Within PW91, monoclinic Al4P2SbAs in Pm (remark: doubtful: it includes the strain energy of another functional's geometry) is found to have a mixing energy relative to Al2PAs and Al2PSb in the R3m structure of 10.97 meV atom⁻¹.